Crystal & Case & Theory & Remark & Quadrupole coupling C_Q of ⁶⁷Zn [MHz] & Field-gradient asymmetry η \\
\hline
a-InGaZnO$_4$ (cooling rate 3 K/ps) & Zn atom (bonded to 4 O; 2.46 Å from the defect) at interstitial H (charge -1; as a hydroxyl; nearest metals Ga at 2.4 Å, Zn at 2.5 Å, Zn at 2.9 Å, Zn at 2.9 Å and Ga at 3.1 Å) & r²SCAN & such values missed their lab check; a learned potential made the glass; metals trap two of the electrons, and in HSE06 such forms are almost never as stable as charge +1 & -13.1 & 0.18 \\